First-principles data

## bare, unpassivated (110) RuAl, surface Ru atom (bonded to H, 6 Al and 4 Ru, and to Si of the adsorbate; 0.1 Å above the adsorbate-free surface's top heavy atom) beside reacted SiHMe3 (split into C2H6Si (on Ru), H (on Ru) and CH3 (on Ru)), 1.00 nm⁻² coverage
r²SCAN ΔSCF on r²SCAN+rVV10 geometries results
remark: its lab check passed, but had no case like this; its calibration, in a metal, may not carry over; other products may be lower
Ru 3d5/2 BE (vs. EF, one-point calibration to experiment): 279.07 eV

## O(2×2)/Ru(0001) surface with hcp-site O at 1/4 ML coverage, surface Ru atom (bonded to O and 9 Ru, and to 2 C of the adsorbate; 0.9 Å below the adsorbate-free surface's top heavy atom) beside the adsorbed product of the step Ru(dmbd)(CO)3 → C9H9O3Ru* + H* (Ru(dmbd)(CO)3 dissociates at a C-H bond of one of the diene's methyls; dmbd = 2,3-dimethylbutadiene), 0.99 nm⁻² coverage
PBEsol ΔSCF on r²SCAN+rVV10 geometries results
remark: its lab check passed, but had no case like this; the product may have lower forms
Ru 3d5/2 BE (vs. EF, one-point calibration to experiment): 280.19 eV
Ru 3d5/2 chemical shift referenced to the substrate's own Ru 3d5/2 line: 0.19 eV